Calculated properties

At the r2SCAN+rVV10 level, Au1 Ge1 Te2 (space group Pmm2) shows an average Bader volume per Au atom of 23.2 Å³, an average Bader volume per Ge atom of 18.9 Å³ and an average Bader volume per Te atom of 27.9 Å³.
At the r2SCAN level, Pd2 Pt3 Ti3 (space group Immm) shows an average Bader volume per Ti atom of 9.2 Å³, an average Bader volume per Pd atom of 16.3 Å³ and an average Bader volume per Pt atom of 20.8 Å³.
At the r2SCAN+rVV10 level, Ag3 Hf1 S4 (space group P-43m) shows an average Bader volume per Ag atom of 23.2 Å³, an average Bader volume per Hf atom of 13.3 Å³ and an average Bader volume per S atom of 32.1 Å³.
At the r2SCAN level, Cu2 Ga2 La1 Sc2 (space group R-3m) shows an average Bader volume per La atom of 24.6 Å³, an average Bader volume per Sc atom of 12.7 Å³, an average Bader volume per Cu atom of 20.5 Å³ and an average Bader volume per Ga atom of 25.2 Å³.